Computed values

amorphous HfO2 with 6.7 OH per nm², reaction Hf(NMe2)4 → HfC8H24N4(H)* (in which the surface's O-H bond parts, with what it took from the surface in brackets; Hf(NMe2)4 = tetrakis(dimethylamido)hafnium) at a full inhibitor layer of trimethoxy(phenyl)silane (bound by SiPh(OMe)3 + H* → SiC8H11O2* + CH4O; 2.5 per nm²), 1.19 nm² cell, gas at 10 Pa | transition-state theory on rev-vdW-DF2//r²SCAN+rVV10 (remark: not checked against measurements; a product has no bond to the surface, and might desorb; a surface atom is drawn up, over an unknown barrier; an unconfirmed saddle; one patch of a glass that a learned potential made; the product can fall back, so it assumes a further step that takes 1 s; with estimated vibrations) | log10 of the site-normalised net rate (s⁻¹) at 150 °C, parallel reactions not considered: -32.7 | log10 of the site-normalised net rate (s⁻¹) at 250 °C, parallel reactions not considered: -30.4 | log10 of the site-normalised net rate (s⁻¹) at 350 °C, parallel reactions not considered: -28.9
gaseous LaBr⁻, doublet, anion of: lanthanum monobromide | ωB97X-D3(BJ) | E_ZPE: 0.013 eV | harmonic vibrational frequency: 209 cm⁻¹